the reaction Ru(hfac)2(CO)2* → Ru(CF3C(O)CC(CF3)O)(hfac)(CO)2* + H* on Ru(0001) precovered with 3.8 CO per nm², 1.59 nm² cell, hfac: hexafluoroacetylacetonate by RPBE//rev-vdW-DF2 (remark: the barrier may be too high, as the path starts above the reactants' lowest state; any barrier to entering the layer is left out) -> energy of the transition state relative to the gas-phase reactant 3.95 eV